DFT results

* RuCo2Cu in No. 119, (1 0 0) face, 7.0 Å film: DFT (PBEsol) work function Φ 4.9 eV
* Ta3MoSi2 in No. 42, (1 1 0) face, 6.5 Å film: r2SCAN meta-GGA work function Φ 4.1 eV
* Zr2TiMoSe8 in No. 12, 2D form, 1 layer: DFT-LDA work function Φ 5.5 eV
* Ru2Ni3Cu2 in R3m, (11-20) surface, 6.4 Å film: DFT (PBEsol) work function Φ 4.6 eV
* ScRuIn, (10-10) film, about 11 Å thick (on the ordered crystal's own axes), with Cd for the outermost In: HSE06 hybrid DFT work function Φ 4.0 eV
* LuCuCoP2 in I-4m2, (100) surface, 3.8 Å film: DFT (PBEsol) work function Φ 4.6 eV
* Mg2Y in No. 141, (0 0 1) face, 20.6 Å film: mBEEF work function Φ 3.0 eV
* LaTiSb2 in P4/nmm, (101) surface, 11.9 Å film: DFT (PBEsol) work function Φ 4.1 eV
* rhodium monogermanide in No. 62, (0 0 1) face, 12.9 Å film: DFT (PBEsol) work function Φ 4.6 eV
* Ru2CoCuAl4 in No. 99, (1 1 0) face, 10.5 Å film: r2SCAN meta-GGA (remark: doubtful) work function Φ 4.8 eV
* Mn2AlSi in No. 123, (1 1 0) face, 8.1 Å film: DFT-LDA work function Φ 4.7 eV
* IrCo4Al5 in Cmmm, (010) surface, 10.1 Å film: DFT (PBEsol) work function Φ 5.0 eV
* MoAlSb in No. 107, (1 0 0) face, 6.9 Å film: DFT (PBEsol) work function Φ 4.4 eV
* ScHfZn2, (110)-oriented slab, about 9 Å thick, with Y for the outermost Hf: r2SCAN meta-GGA work function Φ 3.4 eV
* NbIrIn in No. 189, (10-10) face, 20.0 Å film: DFT-LDA work function Φ 4.4 eV
* iron tetranitride in No. 2, (1 1 0) face, 7.1 Å film: DFT (PBEsol) work function Φ 5.5 eV
* Hf3C2N in No. 164, (10-10) face, 8.4 Å film: vdW-DF3-opt2 work function Φ 4.6 eV
* InNiGe in F-43m, (110) surface, 6.3 Å film: DFT-LDA work function Φ 4.6 eV
* Pt3Cu4Al in No. 160, (11-20) face, 6.8 Å film: r2SCAN meta-GGA work function Φ 4.7 eV
* CaAuZn2 in No. 63, (0 0 1) face, 10.2 Å film: HSE06 hybrid DFT work function Φ 3.8 eV
* Y3PdAl3Si2 in P-62m, (10-10) surface, 11.8 Å film: DFT-LDA work function Φ 2.7 eV
* Zr2MnCu in No. 123, (1 1 0) face, 4.5 Å film: PBEsol+SOC work function Φ 3.8 eV
* LaZr8 in I4/mmm, (001) surface, 9.0 Å film: DFT (PBEsol) work function Φ 3.8 eV
* Y2Ni6B in No. 225, (1 1 1) face, 13.4 Å film: r2SCAN meta-GGA work function Φ 3.8 eV